Computed values

At the r2SCAN level, orthorhombic Ru₂MgSi (Cmcm) shows a density of 7.46 g cm⁻³, an energy relative to the most stable decomposition products of 21 meV/atom, a cohesive energy per atom of 5.15 eV per atom and a density of states at the Fermi level of 0.38 per eV per atom.